B2 NiMn in Pm-3m was studied in LDA (VWN), where its electronic density of states near the Fermi level (within about 0.2 eV) equals 0.802 states/eV per atom, its average vF equals 3.489 10⁵ m/s, its electron spin polarization in an energy window around EF equals -62.01 % and its maximum local spin moment equals 3.367 μ_B. trigonal SrLaAg2Ge2 in P-3m1, No. 164 was studied in DFT-HSE06 (remark: doubtful: it relaxed to a cell whose proportions differ from the given one's by over 8%), where its computed band gap equals 0.00 eV.